Computed values

Compound	System	Theory	Remark	G_ads (harmonic), 10 Pa, 200 °C [eV]	G_ads (harmonic), 10 Pa, 300 °C [eV]	G_ads (harmonic), 10 Pa, 400 °C [eV]
molecularly adsorbed H(acac) on Ru(0001)	Hacac: acetylacetone (enol)	optB88-vdW//rev-vdW-DF2	the same calculation in rev-vdW-DF2 missed its lab check on binding energies	-0.25	0.06	0.37
NH3 adsorbed on Ir(211)	-	r2SCAN+rVV10//rev-vdW-DF2	the same calculation in rev-vdW-DF2 missed its lab check on binding energies	-0.48	-0.26	-0.04